compound	symmetry	functional	result
SrGa₂Sn₂	I4/mmm	DFT-r2SCAN	n(Sn 5p) per atom summed over filled states 2.7; mean energy of the filled tin 5p states measured from the Fermi level -3.04 eV
Sc₃Rh₂Ga₃Ge	P-62m	DFT-r2SCAN	n(Sc 3d) per atom summed over filled states 1.8; mean energy of the filled scandium 3d states measured from the Fermi level -2.27 eV; n(Rh 4d) per atom summed over filled states 8.4; mean energy of the filled rhodium 4d states measured from the Fermi level -2.61 eV; n(Ga 4s) per atom summed over filled states 1.2; mean energy of the filled gallium 4s states measured from the Fermi level -6.50 eV
C₃₆H₂₈N₂NiO₂	P-1	r2SCAN+rVV10	n(N 2p) per atom summed over filled states 3.5; barycentre of the filled part of the N 2p band referenced to the valence band edge E_v -5.83 eV; n(H 1s) per atom summed over filled states 0.7; barycentre of the filled part of the H 1s band referenced to the valence band edge E_v -6.42 eV; n(Ni 3d) per atom summed over filled states 8.5; barycentre of the filled part of the Ni 3d band referenced to the valence band edge E_v -1.42 eV
YSc₂Ni	Pnma	DFT-r2SCAN	n(Y 4d) per atom summed over filled states 2.3; mean energy of the filled yttrium 4d states measured from the Fermi level -1.39 eV; n(Sc 3d) per atom summed over filled states 1.8; mean energy of the filled scandium 3d states measured from the Fermi level -1.20 eV; n(Ni 3d) per atom summed over filled states 8.9; mean energy of the filled nickel 3d states measured from the Fermi level -2.18 eV
W₃MoTe₂Se₄S₂	P3m1	r2SCAN+rVV10	n(W 5d) per atom summed over filled states 5.0; barycentre of the filled part of the W 5d band referenced to the valence band edge E_v -3.43 eV; n(Mo 4d) per atom summed over filled states 5.2; barycentre of the filled part of the Mo 4d band referenced to the valence band edge E_v -3.37 eV; n(Te 5s) per atom summed over filled states 1.8; barycentre of the filled part of the Te 5s band referenced to the valence band edge E_v -11.45 eV
CaNi₄Ga₈	I4/mmm	DFT-r2SCAN	n(Ni 3d) per atom summed over filled states 8.9; mean energy of the filled nickel 3d states measured from the Fermi level -2.17 eV; n(Ga 4s) per atom summed over filled states 1.1; mean energy of the filled gallium 4s states measured from the Fermi level -7.04 eV; n(Ga 4p) per atom summed over filled states 2.3; mean energy of the filled gallium 4p states measured from the Fermi level -4.27 eV
CaNi₂Sb₂	C2/m	DFT-r2SCAN	n(Ni 3d) per atom summed over filled states 9.0; mean energy of the filled nickel 3d states measured from the Fermi level -1.90 eV; n(Sb 5s) per atom summed over filled states 1.7; mean energy of the filled antimony 5s states measured from the Fermi level -10.17 eV; n(Sb 5p) per atom summed over filled states 3.9; mean energy of the filled antimony 5p states measured from the Fermi level -3.81 eV
C₁₂H₁₄O₂S	P2₁	r2SCAN+rVV10	n(S 3p) per atom summed over filled states 2.8; barycentre of the filled part of the S 3p band referenced to the valence band edge E_v -4.59 eV
Cs₂CuMnBr₆	P4/nmm	r2SCAN+U+rVV10	n(Br 4p) per atom summed over filled states 5.6; barycentre of the filled part of the Br 4p band referenced to the valence band edge E_v -2.11 eV
ZrMn₆Al₆	Imm2	DFT-r2SCAN	n(Zr 4d) per atom summed over filled states 3.2; mean energy of the filled zirconium 4d states measured from the Fermi level -2.15 eV; n(Mn 3d) per atom summed over filled states 5.7; mean energy of the filled manganese 3d states measured from the Fermi level -2.74 eV; n(Al 3p) per atom summed over filled states 2.4; mean energy of the filled aluminum 3p states measured from the Fermi level -3.40 eV
Sr₅ZnGa₆S₁₅	Ama2	DFT-r2SCAN	n(Zn 3d) per atom summed over filled states 10; barycentre of the filled part of the Zn 3d band referenced to the valence band edge E_v -5.46 eV; n(Ga 4s) per atom summed over filled states 0.9; barycentre of the filled part of the Ga 4s band referenced to the valence band edge E_v -7.60 eV; n(Ga 4p) per atom summed over filled states 1.8; n(S 3p) per atom summed over filled states 4.9
Mn₂Ga₄O₉	C2/c	r2SCAN+U	n(O 2p) per atom summed over filled states 5.0; barycentre of the filled part of the O 2p band referenced to the valence band edge E_v -3.63 eV
LaNi₃Zn₉	C2/m	DFT-r2SCAN	n(Zn 3d) per atom summed over filled states 10; mean energy of the filled zinc 3d states measured from the Fermi level -7.49 eV
Pr₃Si₂S₈Cl	C2/c	DFT-r2SCAN	n(Pr 5d) per atom summed over filled states 1.7; n(Si 3p) per atom summed over filled states 2.2; n(S 3p) per atom summed over filled states 4.7; barycentre of the filled part of the S 3p band referenced to the valence band edge E_v -1.97 eV; n(Cl 3p) per atom summed over filled states 5.5; barycentre of the filled part of the Cl 3p band referenced to the valence band edge E_v -1.89 eV
Ni₇SnSb₂	I4/mmm	DFT-r2SCAN	n(Ni 3d) per atom summed over filled states 9.0; mean energy of the filled nickel 3d states measured from the Fermi level -1.91 eV; n(Sn 5s) per atom summed over filled states 1.4; mean energy of the filled tin 5s states measured from the Fermi level -8.90 eV; n(Sn 5p) per atom summed over filled states 3.1; mean energy of the filled tin 5p states measured from the Fermi level -4.62 eV
Nb₆VMo	I4/mmm	DFT-r2SCAN	n(Nb 4d) per atom summed over filled states 4.3; mean energy of the filled niobium 4d states measured from the Fermi level -1.79 eV; n(V 3d) per atom summed over filled states 3.8; mean energy of the filled vanadium 3d states measured from the Fermi level -1.42 eV; n(Mo 4d) per atom summed over filled states 5.3; mean energy of the filled molybdenum 4d states measured from the Fermi level -1.93 eV
Ra₃In₄O₉	R-3m	DFT-r2SCAN	n(In 5s) per atom summed over filled states 0.6; barycentre of the filled part of the In 5s band referenced to the valence band edge E_v -4.71 eV; n(In 5p) per atom summed over filled states 0.8; barycentre of the filled part of the In 5p band referenced to the valence band edge E_v -2.83 eV; n(O 2p) per atom summed over filled states 5.1; barycentre of the filled part of the O 2p band referenced to the valence band edge E_v -1.50 eV
PtSc₄Se₂S	P2/m	DFT-r2SCAN	n(S 3p) per atom summed over filled states 4.8; mean energy of the filled sulfur 3p states measured from the Fermi level -5.24 eV
CaSeO₃	P2₁/m	DFT-r2SCAN	n(Se 4p) per atom summed over filled states 2.1; barycentre of the filled part of the Se 4p band referenced to the valence band edge E_v -5.02 eV; n(O 2p) per atom summed over filled states 5.0; barycentre of the filled part of the O 2p band referenced to the valence band edge E_v -2.72 eV
C₃₄H₂₀	C2	r2SCAN+rVV10	n(C 2p) per atom summed over filled states 3.1; barycentre of the filled part of the C 2p band referenced to the valence band edge E_v -5.42 eV; n(H 1s) per atom summed over filled states 0.7; barycentre of the filled part of the H 1s band referenced to the valence band edge E_v -6.64 eV
Ag₃Au₄In	I4/mmm	DFT-r2SCAN	n(In 5p) per atom summed over filled states 2.4; mean energy of the filled indium 5p states measured from the Fermi level -4.13 eV
K₄HF₃	Pm-3m	DFT-r2SCAN	n(K 3p) per atom summed over filled states 6.0; barycentre of the filled part of the K 3p band referenced to the valence band edge E_v -12.72 eV; n(H 1s) per atom summed over filled states 1.6; barycentre of the filled part of the H 1s band referenced to the valence band edge E_v -0.58 eV; n(F 2p) per atom summed over filled states 5.8; barycentre of the filled part of the F 2p band referenced to the valence band edge E_v -3.22 eV
C₁₆H₆O₈Zn₂	C2/c	r2SCAN+rVV10	n(Zn 3d) per atom summed over filled states 9.9; barycentre of the filled part of the Zn 3d band referenced to the valence band edge E_v -4.53 eV; n(H 1s) per atom summed over filled states 0.7; barycentre of the filled part of the H 1s band referenced to the valence band edge E_v -5.43 eV; n(C 2p) per atom summed over filled states 2.6; barycentre of the filled part of the C 2p band referenced to the valence band edge E_v -4.77 eV
C14H17ClN2O3	P-1	r2SCAN+rVV10	n(C 2p) per atom summed over filled states 2.7; barycentre of the filled part of the C 2p band referenced to the valence band edge E_v -5.11 eV; n(H 1s) per atom summed over filled states 0.7; barycentre of the filled part of the H 1s band referenced to the valence band edge E_v -5.36 eV; n(O 2p) per atom summed over filled states 4.5; barycentre of the filled part of the O 2p band referenced to the valence band edge E_v -4.10 eV
Hf₂TaGa₂	P4/mbm	DFT-r2SCAN	n(Hf 5d) per atom summed over filled states 3.1; mean energy of the filled hafnium 5d states measured from the Fermi level -1.77 eV; n(Ta 5d) per atom summed over filled states 3.9; mean energy of the filled tantalum 5d states measured from the Fermi level -1.33 eV; n(Ga 4s) per atom summed over filled states 1.0; mean energy of the filled gallium 4s states measured from the Fermi level -6.85 eV
Sr₃In₃Ga	C2/m	DFT-r2SCAN	n(In 5s) per atom summed over filled states 1.4; mean energy of the filled indium 5s states measured from the Fermi level -5.20 eV; n(In 5p) per atom summed over filled states 2.6; mean energy of the filled indium 5p states measured from the Fermi level -1.57 eV; n(Ga 4s) per atom summed over filled states 1.2; mean energy of the filled gallium 4s states measured from the Fermi level -6.22 eV
Sc4RuAl3	P4/mmm	DFT-r2SCAN	n(Sc 3d) per atom summed over filled states 1.9; mean energy of the filled scandium 3d states measured from the Fermi level -1.85 eV; n(Ru 4d) per atom summed over filled states 7.4; mean energy of the filled ruthenium 4d states measured from the Fermi level -2.16 eV; n(Al 3p) per atom summed over filled states 2.4; mean energy of the filled aluminum 3p states measured from the Fermi level -2.50 eV
Y2HfTaN4	P2/m	DFT-r2SCAN	n(N 2p) per atom summed over filled states 4.1; mean energy of the filled nitrogen 2p states measured from the Fermi level -5.10 eV
YSnGe	Cmcm	DFT-r2SCAN	n(Y 4d) per atom summed over filled states 2.2; mean energy of the filled yttrium 4d states measured from the Fermi level -2.19 eV; n(Sn 5s) per atom summed over filled states 1.4; mean energy of the filled tin 5s states measured from the Fermi level -7.20 eV; n(Sn 5p) per atom summed over filled states 2.7; mean energy of the filled tin 5p states measured from the Fermi level -2.71 eV
Y₂Fe₂Al	P4/mbm	DFT-r2SCAN	n(Y 4d) per atom summed over filled states 2.2; mean energy of the filled yttrium 4d states measured from the Fermi level -1.95 eV; n(Fe 3d) per atom summed over filled states 6.8; mean energy of the filled iron 3d states measured from the Fermi level -2.39 eV; n(Al 3p) per atom summed over filled states 2.5; mean energy of the filled aluminum 3p states measured from the Fermi level -2.20 eV
Cs₄RbNaBi₂	P-6m2	r2SCAN+rVV10	n(Cs 5p) per atom summed over filled states 6.0; barycentre of the filled part of the Cs 5p band referenced to the valence band edge E_v -9.98 eV; n(Rb 4p) per atom summed over filled states 6.0; barycentre of the filled part of the Rb 4p band referenced to the valence band edge E_v -12.23 eV; n(Bi 6s) per atom summed over filled states 1.8; barycentre of the filled part of the Bi 6s band referenced to the valence band edge E_v -9.05 eV
Rb₂LiGeBr₅	Cmc2₁	r2SCAN+rVV10	n(Rb 4p) per atom summed over filled states 6.0; barycentre of the filled part of the Rb 4p band referenced to the valence band edge E_v -9.54 eV; n(Ge 4s) per atom summed over filled states 2.0; barycentre of the filled part of the Ge 4s band referenced to the valence band edge E_v -5.99 eV; n(Ge 4p) per atom summed over filled states 1.6; n(Br 4p) per atom summed over filled states 5.6